Simulation summary

At the r2SCAN+rVV10 level, Ag3SbSe4 in I-42m shows a magnetization M of 0.0 μB/atom. According to r²SCAN, the (01-12) surface plane of Al<sub>2</sub>(CN<sub>2</sub>)<sub>3</sub> in No. 167 has an E<sub>vac</sub> − E<sub>VBM</sub> of 6.8 eV.